Calculated properties

Q: What does DFT-LDA give for perovskite LaLuO3 ((110) film at 0% biaxial strain, space group P-1, pseudocubic axes a ≤ b) (remark: the same calculation in PBEsol on the r2SCAN+rVV10 structure missed its lab check)?
A: The optical dielectric constant along the a axis is 4.52, the bb component of the electronic dielectric tensor is 4.74 and the electronic (ion-clamped) permittivity along c is 4.74.

Task: estimate the r2SCAN on HSE06 geometries result for the vacancy-O pair (V_{N}–O_{N}) in wurtzite gallium(III) nitride [P63mc] (charge +1, spin 1/2, about Cs symmetry, nucleus: Ga with 3 N at 1.94 to 1.98 Å, 2.91 Å from the atom with the most spin) (remark: the isotropic part lacks core polarization; in a test radical the isotropic part was over 25% off the all-electron value).
Answer: isotropic hyperfine parameter a(⁶⁹Ga) 62.4 MHz and dipolar hyperfine coupling T(⁶⁹Ga) (A∥ = A_iso + 2T) 13.8 MHz

Task: estimate the LAK on r2SCAN geometries result for an In atom (bonded to 5 O; 3.11 Å from the defect) at interstitial H (charge +1; as a hydroxyl; nearest metals Ga at 2.4 Å, Ga at 2.5 Å, In at 2.7 Å, Ga at 2.9 Å and Ga at 3.0 Å) in amorphous 2:3:1 indium-gallium-zinc oxide (remark: such values missed their lab check, which had only other elements; a learned potential made the glass).
Answer: indium-115 quadrupolar coupling C_Q 199 MHz

Q: What does r2SCAN+rVV10 give for the reaction O-Hf(C5H5)(NMe2)2* + H2O → O-Hf(C5H5)(NMe2)(OH)* + HNMe2 (co-reactant's ligand exchange; following O-H* + HfCp(NMe2)3 → O-Hf(C5H5)(NMe2)2* + HNMe2; the grafted Hf is bonded to two O and one OH of the surface) on hydroxylated monoclinic HfO2(001) surface with a bridging OH density of 7.6 nm⁻² (1.06 nm² surface cell) (remark: this method missed its lab check on barriers; a higher saddle may lie on the way; the barrier may be largely the molecule's release from another site; the path ends above the lowest product, and the step's own rise may be far lower)?
A: The overall energy barrier including desorption (largest rise from any state to a later one) is 0.86 eV.

Q: What does DD-RSH-CAM give for substitutional Cu on the Al site in Al3As4In [P-43m] (alloy with ordered site occupancies) (remark: this method missed its lab check)?
A: The most positive stable charge is 0.00 e and the minimum stable charge state is -2 e.

Task: estimate the optB88-vdW//rev-vdW-DF2 result for SiI4 adsorbed on Co/Si-terminated CoSi2(110) (remark: the same calculation in rev-vdW-DF2 missed its lab check).
Answer: adsorption energy (negative values indicate binding) -1.31 eV and energy of formation from HI(g), SiH4(g) and H2(g) -4.05 eV

Task: estimate the r2SCAN meta-GGA result for an In atom (bonded to 6 O; 3.63 Å from the defect) at interstitial H (charge -1; as a hydroxyl; nearest metals Zn at 2.4 Å, In at 2.4 Å, Zn at 2.4 Å, In at 2.5 Å and Zn at 2.9 Å) in amorphous 5:1:6 indium-gallium-zinc oxide (remark: not checked against measurements; a learned potential made the glass; the structure isn't a minimum in HSE06; it may ionize in a larger cell; metals trap two of the electrons, and in HSE06 such forms are almost never as stable as charge +1; without the cell's charged background, about 0.2 eV higher per unit of positive charge; with the core hole its sign may differ).
Answer: ΔEB(In 1s, initial state) with respect to the pristine-film In average -0.33 eV and initial-state chemical shift of the In 1s XPS binding energy from the same atom's defect-free value 0.01 eV

Q: What does harmonic transition-state theory on RPBE//rev-vdW-DF2 give for the reaction Ru(acac)2(CO)2* → Ru(CH3C(O)CC(CH3)O)(acac)(CO)2* + H* on Al-terminated RuAl(100) precovered with 14.9 Al per nm² (1.61 nm² cell, acac: acetylacetonate) (remark: the program warned about an electronic state; an adsorbed state may be short-lived; the layer is metastable; may be too fast, as any rise to the separated fragments isn't counted; the reactant is unbound in this method, so this means little)?
A: The lg(k_fwd/s⁻¹) at 200 °C is -3.4, the lg(k_fwd/s⁻¹) at 300 °C is -0.6 and the lg(k_fwd/s⁻¹) at 400 °C is 1.4.

Task: estimate the HISS result for the Ti-Ge pair (Ti_{Si}–Ge_{Si}) in 4H-silicon carbide (on a hexagonal Si lattice site and a quasi-cubic Si lattice site, respectively, total spin moment 0 μB in the 0 charge state and 1 μB in the -1 charge state) (remark: the pair isn't bound at some charges; such values missed their lab check).
Answer: Franck–Condon shift dFC in charge state 0, from the geometry of charge state -1 0.45 eV, Huang-Rhys parameter for charge state 0, from the relaxed geometry of charge state -1 5.8, effective phonon energy ħΩ in charge state 0, along the 0/-1 configuration coordinate 72 meV, Franck–Condon shift dFC in charge state -1, from the geometry of charge state 0 0.44 eV, Huang-Rhys parameter for charge state -1, from the relaxed geometry of charge state 0 5.9 and effective phonon energy ħΩ in charge state -1, along the 0/-1 configuration coordinate 68 meV

Q: What does HISS give for interstitial-type O defect near the boundary of non-crystalline HfO2 on non-crystalline Al2O3 (3.2 Å into the amorphous HfO2 from interface 2, bonded to 1 Al + 1 Hf + 1 O at charge +2, bonded to 1 Al + 2 Hf at charge -2, Fermi level at the VBM of amorphous HfO2, against O2 molecules) (remark: one site in one model; not checked against measurements)?
A: The E^f (q = +1) is -1.03 eV, the E^f (q = 0) is 0.68 eV and the E^f (q = -1) is 3.59 eV.

Task: estimate the PBE0-D3(BJ)//ωB97X-D3(BJ) result for gas-phase ligand exchange between GaF3 and GeH4 to form GaHF2 and GeH3F (remark: not checked against measurements).
Answer: H(products) − H(reactants) at 298 K -0.2 kJ mol⁻¹

Task: estimate the DD-PBE0 result for oxygen interstitial (O_i) in amorphous Ga-Zn oxide with Ga:Zn = 1:1 (site mean) (remark: a learned potential made the glass; not checked against measurements, and a related check on crystals missed).
Answer: (2-/0) charge transition level below the CBM 1.98 eV and (2-/0) charge transition level above the VBM 2.22 eV

Q: What does r2SCAN molecular dynamics give for the recoil ejection of Hf from the surface of (100) face of HfN with no adsorbed species (Hf recoil perpendicular to and away from the surface, site 0.14 Å below the outermost atom, 5 Hf–N surface bonds, cell area 0.82 nm², 0 K) (remark: not checked against measurements)?
A: The estimated final outward KE of ejected Hf following a recoil of 10.5 eV is 0.47 eV and the estimated final outward KE of ejected Hf following a recoil of 13.56 eV is 3.61 eV.

Task: estimate the r2SCAN+rVV10 result for a shorted metal-ferroelectric-metal structure of Pca2_1 Hf0.5Zr0.5O2(001) with Ti-terminated TiN(111) as top and bottom electrodes (8 cation planes thick, ordered alloy, rock-salt TiN strained to fit the film, abrupt single-domain model, polarization counted from cubic fluorite, with Y in place of all the outermost cations and 1/2 O removed for each outermost cation at its top interface, polarized toward the top interface, at the interface that the polarization points away from) (remark: not checked against measurements).
Answer: distance between the film's outermost cation plane and the first electrode plane 2.77 Å, buckling of the interfacial electrode plane 0.17 Å, Bader charge summed over the near half of the electrode, per interface area 6.11 e/nm², average Bader charge of the film's outermost O atoms -1.40 e and maximum protrusion of film oxygen beyond the film's outermost cations 1.67 Å

Task: estimate the r2SCAN with HSE06 band edges result for an interstitial Fe atom in ceria (cerium dioxide) (remark: a lower state may be missing; less sure for a partly filled d or f shell; r2SCAN misplaces the host's 4f levels; the host's gap may be too narrow).
Answer: (3+/4+) charge transition level above the VBM 0.93 eV, (3+/4+) charge transition level below the CBM 2.70 eV, (2+/3+) charge transition level above the VBM 1.41 eV, (2+/3+) charge transition level below the CBM 2.22 eV, (1+/2+) charge transition level above the VBM 1.92 eV and (1+/2+) charge transition level below the CBM 1.70 eV

Q: What does a collision-limit estimate on r2SCAN-D4//PBE0-D3(BJ) give for the gas-phase reaction AlMe2(SiH3) → AlMe2 + SiH3 (remark: not checked against measurements)?
A: The upper bound on log10(k∞/s⁻¹) at 200 °C is -12.7, the upper bound on log10(k∞/s⁻¹) at 300 °C is -7.4 and the upper bound on log10(k∞/s⁻¹) at 400 °C is -3.7.